Simulation summary

Within rev-vdW-DF2, the reaction Al(C2H5)(dmap)* → Al(C2H5)* + dmap* on Al-terminated NiAl(100) (dmap: 1-dimethylamino-2-propoxide) is found to have a d(Al–O) at the transition state for the bond being cleaved of 2.77 Å, a transition-state imaginary-mode wavenumber with immobile slab atoms, sign dropped of 111 1/cm and a zero-point vibrational energy correction to the forward reaction barrier of -0.03 eV.
Within PBEsol ΔSCF on r2SCAN+rVV10 geometries, a C atom (bonded to 3 H and N; one of 8 alike) of intact adsorbed Zr(NMe2)4 on 4H-SiC(0001):OH (all top Si atoms singly terminated) (surface concentration Γ = 1.02 nm⁻²) (remark: not checked against measurements; an idealized termination; at best metastable, as a reacted form is lower) is found to have a C 1s core-level binding-energy shift relative to C bonded to 3 H and N in gaseous Zr(NMe2)4, averaged over 8 such atoms of -0.62 eV.
Within r2SCAN ΔSCF, a Zn atom (neighbours O at 1.86, 2.00, 2.05 and 2.06 Å; nearest metal Zn at 2.92 Å) in amorphous oxide with a metal composition of In:Ga:Zn = 2:1:3 (undefected host, quenched structure no. 6) (remark: not checked against measurements; a learned potential made the glass) is found to have a Zn 2p core-level shift (CLS) from the mean Zn binding energy in the pristine film of 0.31 eV.
Within GGA-PBEsol, In in an interstitial position in cubic Sc2O3 [Ia-3] (in the most stable geometry along its diffusion pathway) (remark: a rival form or path lies close; not checked against measurements) is found to have a lowest eigenvalue of the elastic dipole tensor in charge state +3, with the Fermi level at the VBM (positive for lattice expansion) of 16.1 eV, an intermediate principal double-force moment of the defect (elastic dipole, positive = expansive), charge +3, Fermi level at the top of the valence band of 16.1 eV and an elastic dipole tensor, max. principal value (q = +3, EF at VBM, > 0 for expansion) of 18.8 eV.